Computed values

Ti4Rh5Cu in P4/mmm
functional: DFT (r2SCAN)
N(E_F): 0.69 per eV per atom

Co4Zr3Mg in R-3m, #166
functional: DFT (r2SCAN)
N(E_F): 0.38 per eV per atom

Co3ErSi2 in Imma, #74
functional: DFT (r2SCAN)
N(E_F): 0.28 per eV per atom

Ga3CaBa in Cmcm, #63
functional: DFT (r2SCAN)
N(E_F): 0.67 per eV per atom

YCa4S5 in I4/mmm, #139
functional: DFT (r2SCAN)
N(E_F): 0.15 per eV per atom

1T-cobalt ditelluride
functional: r²SCAN+rVV10
N(E_F): 0.45 per eV per atom

Sn4SrSe8 in R-3m, #166
functional: r²SCAN+rVV10
N(E_F): 0.40 per eV per atom

U4PdGa12 in Im-3m
functional: DFT (r2SCAN)
N(E_F): 0.34 per eV per atom

In5AuRh4 in P4/mmm, #123
functional: DFT (r2SCAN)
N(E_F): 0.34 per eV per atom

Pt2Ta4C in Fd-3m, #227
functional: DFT (r2SCAN)
N(E_F): 0.65 per eV per atom

AgRuBa2N in P4/mmm, #123
functional: r²SCAN+rVV10
N(E_F): 0.41 per eV per atom

La2MgPt3P4 in P-4m2
functional: DFT (r2SCAN)
N(E_F): 0.29 per eV per atom